First-principles data

According to r2SCAN meta-GGA, the (001) surface of Mg4ScAl3Cr4S16 (P2/m) (remark: may be polar) has a surface energy γ of 0.87 J m-2.
At the r2SCAN meta-GGA level, Hf5ZrN3 (C2/m) shows a mean atomic volume of 15.5 Å^3/atom.
According to r2SCAN+U+rVV10, Ca2NiTeO6 (P21/c) has a magnetic moment per atom of 0.00 Bohr magnetons per atom.
According to r2SCAN meta-GGA, radium ruthenium oxide (Ra2Ru3O8) (C2/m) has an elastic shear modulus of 29 GPa and a Young modulus of 81 GPa.
At the r2SCAN meta-GGA level, Co4Al3Ge (R-3m) shows an elastic shear modulus of 116 GPa and a Young modulus of 289 GPa.
At the r2SCAN+U level, the (010) surface of nickel vanadium oxide (Ni2V4O9) (Cc) shows an adsorption energy for H2O bound to a cationic metal or metalloid centre of -1.46 eV, an adsorption energy for CO bound to a cationic metal or metalloid centre of -0.95 eV and a cation-site adsorption energy of CO relative to that of H2O of 0.51 eV.
According to r2SCAN+rVV10, AgMg2GaSe4 (I-42m) has a magnetic moment per atom of 0.00 Bohr magnetons per atom.
According to r2SCAN+D4, the (120) surface of Te2SO7 (Pmn21) has a surface energy γ of 0.45 J m-2.
At the r2SCAN meta-GGA level, the (10-17) surface of dolomite-type MgSn(BO3)2 shows a surface energy γ of 1.14 J m-2.
At the r2SCAN meta-GGA level, the Pd-Cu compound PdCu7 (Cmmm) shows a mean atomic volume of 11.9 Å^3/atom.
According to r2SCAN+rVV10, the (101) surface of trinickel boride (Pnma) (no spin) has a vacuum work function of 4.80 eV.
At the G₀W₀@r2SCAN (with r2SCAN's spin-orbit coupling added) level, zirconium tin oxide (ZrSn2O6) (P-31m) shows a calculated smallest direct gap from G0W0 with spin-orbit coupling of 5.40 eV and a calculated ΔEg (direct minus fundamental, SOC-corrected G0W0) of 0.00 eV.
At the r2SCAN meta-GGA level, sodium lithium tungsten oxide (Na3LiWO5) (P-1) shows a formation energy from the elements of -2.23 eV per atom.
According to GGA-PBEsol, calcium magnesium silicide (Pnma) has a formation energy from the elements of -0.47 eV per atom.
According to HSE06 hybrid DFT, HAs3O6 (P21/c) has a calculated VBM–CBM gap of 5.47 eV.
According to r2SCAN meta-GGA, Co15GeB16 (Cm) has a formation energy from the elements of -0.16 eV per atom.
At the the study of a defect (r2SCAN+rVV10, against HSE06's band edges) level, interstitial Li in GaGe2Sb (I-42d) shows a defect formation enthalpy at mid-gap EF under the growth conditions most favourable to the defect of 0.66 eV and an interstitial E_f at EF = Eg/2 (elemental chemical potential) of -0.20 eV.
According to DFT-LDA, the Ca-Ag-In compound Ca4Ag3In (R-3m) has a calculated VBM–CBM gap of 0.00 eV.
At the r2SCAN+rVV10 level, CsCl-type Mg0.5Hg0.5 shows a formation energy from the elements of -0.24 eV per atom. In experiments on MgHg (Pm-3m), the formation enthalpy is -56.3 kJ/mol for MgHg (298 K, Knudsen effusion mass spectrometry).
At the r2SCAN meta-GGA level, CoNi3Si4 (Pm) shows a mean atomic volume of 11.8 Å^3/atom.
At the HSE06 hybrid DFT level, gallium sesquitelluride (Cc) shows a calculated VBM–CBM gap of 1.37 eV. Experiment gives Ga2Te3 (sphalerite, F-43m) a band gap of 1.35 eV (298 K).
According to r2SCANh, cobalt indium gallium antimonide (CoIn8Ga7Sb16) (I-42m) has a maximum local magnetic moment of 2.35 μ_B and a volume magnetization μ0M of 0.03 T.
According to HSE06 hybrid DFT, SnGeO4 (P-421m) has a calculated VBM–CBM gap of 3.09 eV.
According to r2SCAN meta-GGA, the (110) surface of scandium cobalt carbide (ScCo3C) (Pm-3m) has a vacuum work function of 3.96 eV.
At the r2SCAN meta-GGA level, the Sr-Cu-Sn compound SrCu2Sn2 (C2/m) shows a bulk modulus B of 61 GPa.
According to r2SCAN+rVV10, Zr3Se3S (Cm) (remark: the magnetic order is undecided) has a maximum local magnetic moment of 0.12 μ_B, a volume magnetization μ0M of 0.02 T, an absolute value of the spin polarization at EF of 4 % and an energy advantage of parallel spin alignment over the best alternative arrangement of 2 meV per magnetic atom.
At the r2SCAN meta-GGA level, neodymium rhodium germanide (NdRhGe2) (Cmcm) shows a mean atomic volume of 20.0 Å^3/atom.
At the r2SCAN meta-GGA level, the (011) surface of Y-Cu compound Y3Cu11 (Immm) (remark: on (011), O next to Y, H to Cu and Y) shows a kinetic barrier to dissociation of surface-bound H2O with the r2SCAN meta-GGA of 0.41 eV, a r2SCAN transition-state energy for H2O dissociation of -0.49 eV and a r2SCAN dissociative adsorption energy of H2O (adjacent fragments) of -2.41 eV.
At the r2SCAN meta-GGA level, Hf3SiC (Cmcm) shows a surface energy γ of the lowest-energy face in its most stable termination of 1.93 J m-2 and a work function ϕ of the energetically favoured termination of the easiest-to-form crystal face of 4.07 eV.
According to HSE06 hybrid DFT, praseodymium protactinium oxide (PrPaO4) (I41/amd) (remark: 4f levels left out) has a calculated direct gap Eg^dir of 4.57 eV and a calculated band gap with SOC of 4.25 eV.
According to HSE06 hybrid DFT, SbTeSe2 (P1) has a calculated VBM–CBM gap of 0.66 eV.
At the DD-RSH-CAM with spin-orbit coupling level, ordered BeSnAs0.5P1.5 (C2) shows a calculated VBM–CBM gap of 1.48 eV.